Calculated properties

- TaTe2, tantalum-site niobium (Nb_Ta) in a sheet, 1 out of 12: DFT (PBEsol) (remark: doubtful: the cells may differ in a second way, such as a distortion that only some of them made, so their differences needn't come from the stated change) ΔE_sub -0.54 eV
- BeZn3Te4 [P-43m, #215], zinc-site cadmium (Cd_Zn), 1 out of 12: r2SCAN+D3(BJ)+SOC (remark: doubtful: it includes the strain energy of another functional's geometry) ΔE_sub 0.16 eV